crystal	space group	theory	volume [Å³ per atom]
Mo₆IrSi	Pm3̄	PBE	15.2
Ca₃La₂Sb₄	P3̄m1	r2SCAN+rVV10	36.8